| Compound | Space group | Case | Theory | Remark | Conduction-band effective mass [m_e] |
|---|---|---|---|---|---|
| monoclinic Zn3BiI3 | #6 | - | DFT (PBEsol) | doubtful: the gap is so narrow that the bands may be inverted | 0.06 |
| rhombohedral SrSc2SnO6 | #146 | - | r2SCAN meta-GGA | - | 0.64 |
| rhombohedral ZnSnO3 (zinc metastannate) | #167 | - | PBEsol+U | - | 0.20 |
| monoclinic Ge4SSe3 | #11 | 2D sheet, 3 layers thick | rVV10 | - | 0.20 |